First-principles data

formula, space group, theory, theoretical E_gap [eV]
orthorhombic MgPb4S5, Immm, N12-SX, 1.10